Calculated properties

Task: estimate the r²SCAN molecular dynamics result for the recoil ejection of Ga(OH) from the surface of rearranged form of amorphous InGaZnO4 with OH (kick along the outward normal to the group Ga(OH) as a whole, which has 3 Ga-O bonds to the surface and whose Ga lies 2.48 Å below the highest atom, 1.16 nm² cell at 0 K, one trajectory after a recoil of 16.61 eV) (remark: may be off, as the trajectory didn't conserve energy well; a learned potential made the glass).
Answer: kinetic energy of the Ga(OH) along the normal (at 82.23 fs) 3.78 eV, kinetic energy of the Ga(OH) along the normal (at 100.23 fs) 2.92 eV, kinetic energy of the Ga(OH) along the normal (at 121.23 fs) 2.52 eV, kinetic energy of the Ga(OH) along the normal (at 143.43 fs) 1.71 eV, kinetic energy of the Ga(OH) along the normal (at 172.35 fs) 1.01 eV and kinetic energy of the Ga(OH) along the normal (at 205.35 fs) 0.66 eV

Task: estimate the transition-state theory on HSE06-D3(BJ)//r²SCAN+rVV10 result for MoCl5 adsorbed on dried non-crystalline SiO2 featuring exposed, strained Si sites and free OH groups at an areal density of 1.4 nm⁻² (1.45 nm² cell) (remark: not checked against measurements; one patch of a glass that a learned potential made; the slab has a lower form).
Answer: Arrhenius activation energy of molecular desorption (250 °C) 0.97 eV, log10 of the rate constant of molecular desorption in s⁻¹ (150 °C) 6.6, log10 of the rate constant of molecular desorption in s⁻¹ (250 °C) 8.8, log10 of the rate constant of molecular desorption in s⁻¹ (350 °C) 10.3 and log10 of the rate constant of molecular desorption in s⁻¹ (450 °C) 11.4

Q: What does HISS give for the rhodium interstitial in monoclinic HfO2 in P21/c (net spin 1 μB at charge +2 and 0 μB at charge +1) (remark: such barriers missed their lab check, and real ones can be far lower)?
A: The classical capture barrier from the configuration-coordinate curves (electron capture at charge +2) is 1.62 eV and the Marcus capture barrier (electron capture at charge +2) is 1.85 eV.

Q: What does BEEF-vdW on rescaled rev-vdW-DF2 geometries give for near-surface diffusion of O deeper into Al/Co-terminated CoAl(110) (the most weakly bound atom of an adsorbed layer of 10.3 O atoms/nm² (7 per cell), with the others left on the surface, from its most stable site on the surface to that up to 2.15 Å deep) (remark: not checked against measurements; magnetic, but relaxed without spin)?
A: The overall barrier (without zero-point energy) is 1.41 eV.